Computed values

| Formula | Case | Method | Remark | Result |
|---|---|---|---|---|
| amorphous indium-gallium oxide (1:5 In:Ga) | O atom (neighbours Ga at 1.84 Å (which has 4 O), Ga at 1.90 Å (5 O), Ga at 1.98 Å (6 O)), defect-free, melt-quenched sample 1, broadened by 1 eV, energy scale aligned to the experimental peak of ZnO | r2SCAN with a full core hole | such values missed their lab check; a learned potential made the glass | X-ray absorption onset E$_{onset}$ at the O K edge (0.25 Mb criterion) 532.38 eV; center of gravity of the O K-edge absorption from 528 to 548 eV 539.14 eV; E$_{peak}$ (O K-edge XAS, peak 1 of 3) 535.2 eV; photon energy of O K-edge absorption peak 2 of 3 539.6 eV; O K-edge XAS peak energy E$_{peak}$ (3rd of 3) 541.7 eV |
| amorphous multicomponent oxide with In, Ga and Zn cations in a mole ratio of 2:1:3 | O atom (neighbours Ga at 1.89 Å (which has 5 O), Zn at 1.96 Å (4 O), Zn at 2.02 Å (4 O)), defect-free, melt-quenched sample 1, broadened by 1 eV, energy scale aligned to the experimental peak of ZnO | r2SCAN with a full core hole | such values missed their lab check; a learned potential made the glass | X-ray absorption onset E$_{onset}$ at the O K edge (0.25 Mb criterion) 532.05 eV; center of gravity of the O K-edge absorption from 528 to 548 eV 538.39 eV; E$_{peak}$ (O K-edge XAS, peak 1 of 2) 533.9 eV; photon energy of O K-edge absorption peak 2 of 2 544.2 eV |
| amorphous multicomponent oxide with In, Ga and Zn cations in a mole ratio of 1:4:1 | O atom (neighbours Ga at 1.86 Å (which has 4 O), Ga at 1.91 Å (5 O), In at 2.17 Å (5 O)), defect-free, melt-quenched sample 3, broadened by 1 eV, energy scale aligned to the experimental peak of ZnO | r2SCAN with a full core hole | such values missed their lab check; a learned potential made the glass | X-ray absorption onset E$_{onset}$ at the O K edge (0.25 Mb criterion) 532.05 eV; center of gravity of the O K-edge absorption from 528 to 548 eV 538.81 eV; E$_{peak}$ (O K-edge XAS, peak 1 of 3) 534.7 eV; photon energy of O K-edge absorption peak 2 of 3 539.6 eV; O K-edge XAS peak energy E$_{peak}$ (3rd of 3) 546.0 eV |
| amorphous indium-zinc oxide (5:1 In:Zn) | mean spectrum of 8 random O atoms, defect-free, melt-quenched sample 7, broadened by 1 eV, energy scale aligned to the experimental peak of ZnO | r2SCAN with half a core hole | such values missed their lab check; a learned potential made the glass | X-ray absorption onset E$_{onset}$ at the O K edge (0.25 Mb criterion) 531.40 eV; center of gravity of the O K-edge absorption from 528 to 548 eV 538.51 eV; E$_{peak}$ (O K-edge XAS, peak 1 of 2) 533.5 eV; photon energy of O K-edge absorption peak 2 of 2 537.1 eV |
| amorphous multicomponent oxide with In, Ga and Zn cations in a mole ratio of 2:3:1 | O atom (neighbours Ga at 1.85 Å (which has 4 O), Zn at 2.02 Å (4 O), Ga at 2.15 Å (6 O), In at 2.17 Å (5 O); 3.77 Å from the defect) at an O vacancy (charge +2; the missing O was bonded to 1 In, 2 Ga and 1 Zn; nearest metals In at 2.0 Å, Ga at 2.0 Å, Zn at 2.2 Å, Ga at 2.4 Å and Ga at 3.4 Å), spectral broadening 1 eV, measured ZnO peak used as the energy calibration standard | LAK with a full core hole on r2SCAN geometries | such values missed their lab check; a learned potential made the glass; includes a lasting rearrangement of the glass | X-ray absorption onset E$_{onset}$ at the O K edge (0.25 Mb criterion) 532.53 eV; center of gravity of the O K-edge absorption from 528 to 548 eV 538.53 eV; E$_{peak}$ (O K-edge XAS, peak 1 of 2) 534.5 eV; photon energy of O K-edge absorption peak 2 of 2 543.1 eV |
| amorphous In-Ga oxide (In:Ga = 1:2) | O atom (neighbours Ga at 1.85 Å (which has 4 O), Ga at 1.86 Å (4 O), Ga at 1.96 Å (5 O); 3.0 Å from the defect) at an O vacancy (charge +2; the missing O was bonded to 3 Ga; nearest metals Ga at 2.2 Å, Ga at 2.6 Å, Ga at 2.6 Å, Ga at 3.1 Å and Ga at 3.2 Å), 1 eV broadening, energy scale calibrated to ZnO's measured peak | r2SCAN with half a core hole | such values missed their lab check; a learned potential made the glass; includes a lasting rearrangement of the glass | X-ray absorption onset E$_{onset}$ at the O K edge (0.25 Mb criterion) 532.73 eV; center of gravity of the O K-edge absorption from 528 to 548 eV 539.39 eV; E$_{peak}$ (O K-edge XAS, peak 1 of 2) 536.4 eV; photon energy of O K-edge absorption peak 2 of 2 547.0 eV |
| amorphous indium-zinc oxide (1:2 In:Zn) | O atom (neighbours Zn at 1.94 Å (which has 4 O), Zn at 1.97 Å (4 O), Zn at 2.00 Å (4 O), In at 2.19 Å (4 O); 3.15 Å from the defect) at an O vacancy (charge 0; the missing O was bonded to 1 In and 3 Zn; nearest metals Zn at 1.6 Å, In at 1.6 Å, Zn at 2.2 Å, Zn at 2.8 Å and In at 3.3 Å), spectral broadening 1 eV, measured ZnO peak used as the energy calibration standard | r2SCAN with half a core hole | such values missed their lab check; a learned potential made the glass; it may ionize in a larger cell | X-ray absorption onset E$_{onset}$ at the O K edge (0.25 Mb criterion) 531.61 eV; center of gravity of the O K-edge absorption from 528 to 548 eV 538.67 eV; E$_{peak}$ (O K-edge XAS, peak 1 of 3) 534.4 eV; photon energy of O K-edge absorption peak 2 of 3 536.9 eV; O K-edge XAS peak energy E$_{peak}$ (3rd of 3) 538.4 eV |
| amorphous multicomponent oxide with In, Ga and Zn cations in a mole ratio of 2:1:1 | O atom (of a hydroxyl; neighbours In at 2.12 Å (which has 6 O), In at 2.12 Å (6 O); H at 0.966 Å; 0.97 Å from the defect) at interstitial H (charge +1; as a hydroxyl; nearest metals In at 2.5 Å, In at 2.5 Å, Ga at 2.5 Å, Ga at 2.5 Å and In at 2.9 Å), spectral broadening 1 eV, measured ZnO peak used as the energy calibration standard | r2SCAN with a full core hole | such values missed their lab check; a learned potential made the glass | X-ray absorption onset E$_{onset}$ at the O K edge (0.25 Mb criterion) 533.70 eV; center of gravity of the O K-edge absorption from 528 to 548 eV 539.30 eV; E$_{peak}$ (O K-edge XAS, peak 1 of 3) 535.6 eV; photon energy of O K-edge absorption peak 2 of 3 539.6 eV; O K-edge XAS peak energy E$_{peak}$ (3rd of 3) 541.1 eV |